Within r2SCAN+rVV10, NbSbO4 [Pna21] is found to have a theoretical band gap of 2.91 eV. Measurements on it find a band gap of 3.1 eV (powder).